{"formula": "monoclinic hafnium oxide", "sg": "P2₁/c", "case": "Co incorporated on the Hf sublattice, spin-polarized, total moment 4 μB at charge state -1 and 3 μB at charge state -2", "xc": "DD-r2SCAN", "remark": "such values missed their lab check", "PL FWHM (0 K, electron capture, initial charge -1) [eV]": 0.55}
{"formula": "4H-silicon carbide", "sg": "P6₃mc", "case": "Mg-vacancy pair (Mg_{Si}–v_{C}), C on h and Si on k, m = 1 μB at charge -1, m = 0 μB at charge -2, q = -1 in a metastable configuration", "xc": "HSE06", "remark": "such values missed their lab check", "full width at half maximum of the emission band at 0 K for hole capture at charge -2 [eV]": 0.40}